According to r2SCAN+rVV10 with HSE06 band edges, Cr (110)/CaWO4 (112) has an electron injection barrier of 0.78 eV.